Formula	Space group	Case	Functional	Remark	Result
polar orthorhombic HfO2	No. 29	Y_Hf-Ta_Hf associate, lowest-energy configuration for each charge state	r²SCAN	the supercell may bias an open shell's anisotropy; not checked against measurements	gradient of formation energy against tensile biaxial strain, (001) plane, charge +1, p-type limit (EF at VBM) -64 meV/%; first derivative of the defect formation energy with respect to tensile strain, [100] uniaxial stress, q = +1, Fermi level pinned at the top of the valence band -4 meV/%
CSi	No. 186	Cu_Si at the C core of the vacancy-type Frank partial, 4H polytype, b = 1/4[0001], line direction ⟨11-20⟩, fault plane (0001), lowest-energy core found, one defect every 12.3 Å along the line	HSE06 on r²SCAN geometries	the same calculation in r2SCAN missed its lab check in Si; the clean core has a lower form, which was corrected for; the core shifts or is rebuilt, so it depends on the defects' spacing	binding energy to the dislocation (positive = attractive) at a Fermi level 0.74 eV above the VBM 3.89 eV; binding energy to the dislocation (positive = attractive) at a Fermi level 2.27 eV above the VBM 2.50 eV
amorphous Ga-Zn oxide (Ga:Zn = 2:1)	-	O atom (bonded to 2 Ga and 1 Zn at 1.84 to 2.04 Å), defect-free, quenched sample 4	LAK on r²SCAN geometries	such values missed their lab check; a learned potential made the glass	¹⁷O NMR quadrupolar coupling parameter C_Q 4.73 MHz
amorphous mixed oxide of indium, gallium and zinc in the atomic proportions 2:1:3	-	O atom (bonded to 2 In and 2 Zn; 3.37 Å from the defect) at an O vacancy holding one H (charge -1; as H on metal; the missing O was bonded to 3 In; nearest metals In at 2.1 Å, In at 2.6 Å, In at 2.6 Å, Ga at 2.6 Å and Ga at 3.1 Å)	r²SCAN	such values missed their lab check; a learned potential made the glass; the structure isn't a minimum in HSE06; it may ionize in a larger cell; metals trap two of the electrons, and in HSE06 such forms are almost never as stable as charge +1	¹⁷O NMR quadrupolar coupling parameter C_Q -1.90 MHz; asymmetry parameter of the nuclear quadrupole interaction 0.23